At the PBE level, a 2D sheet of Ta2ZnSe5 shows a theoretical bandgap of 0.0 eV.
According to HSE06@PBE, a 2D sheet of BiSb3Se2Te4 has an ionization potential of 5.3 eV.
At the PBEsol level, a neutral Ga vacancy (next to 3 N and 1 P) in Ga2NP (space group R3m) (28-atom cell) shows a DOS within ~0.4 eV of EF of 0.226 states/eV per atom.
According to LDA, the (101) surface of CuO (space group #131) (10.3 Å film) has a DOS within ~0.2 eV of EF of 0.618 states/eV per atom.